compound	space group	case	theory	remark	result
TiIrSi (titanium iridium silicide)	Pnma, #62	-	r2SCAN meta-GGA	-	bulk modulus B 227 GPa
Cd₄SSe₂Te	Cm, #8	-	TASK	-	theoretical VBM–CBM gap 1.75 eV
VNiSi (vanadium nickel silicide)	P6₃/mmc, #194	-	PET-OMat-S (machine-learned potential)	-	cell volume per atom 12.0 Å³/atom
platinum diantimonide	Fm3̄m, #225	-	HSE03	-	mean density of states in a window of roughly ±0.2 eV centred on E_F 0.296 states/eV per atom
Al₄AsNP₂	Pmm2, #25	-	PET-OMAD-S (machine-learned potential)	-	ΔE_f -0.56 eV atom⁻¹
VTaNbC₃ (vanadium tantalum niobium carbide)	Imm2, #44	-	DFT-LDA	-	mean density of states in a window of roughly ±0.2 eV centred on E_F 0.455 states/eV per atom
MgFe₂O₃ (magnesium iron oxide)	C2/m, #12	pressurized to 4.5 GPa	optB88-vdW	not the ground state	magnetization M 0.00 Bohr magnetons per atom
AsGa₃InPSb₂	Pmm2, #25	uniaxially strained by -3% along [001]	HSE06 hybrid DFT	-	lowest zone-center optical phonon frequency (negative if imaginary) 59.12 cm^-1
Mg6NiPtPd4	I4/mmm	+0.8% uniaxial strain along [001]	r2SCAN meta-GGA	-	mean density of states in a window of roughly ±0.4 eV centred on E_F 0.289 states/eV per atom; E(ε) − E(0) 0.188 meV/atom; tension-positive uniaxial stress 0.517 GPa
Ru-Pd compound RuPd₅	P6̄2m, #189	-	RPA@PBEsol	doubtful: it includes the strain energy of another functional's geometry	ΔE_f 0.11 eV atom⁻¹
C₄NbSi₃	Cm, #8	-	DFT (PBEsol)	-	ΔE_f 0.04 eV atom⁻¹
In-Hf-Zn compound InHfZn	I4mm, #107	-	DFT-LDA	-	ΔE_f -0.13 eV atom⁻¹